DFT results

We ran GGA-PBEsol on the band of the bend of OH bonded to In and Si (one mode per cell) at the reacting site before the step In-O-H* + HfCl4 → In-O-HfCl3* + HCl (earlier: InMe3 binds at O-H and loses Me as CH4, then H2O replaces the grafted group's Me with OH, releasing CH4 (twice)) on α-cristobalite SiO2(101) with 4.9 single silanols per nm² (1.6 nm² cell) (remark: not checked against measurements) and found that its surface-normal component of the infrared intensity per cell is 90 km/mol.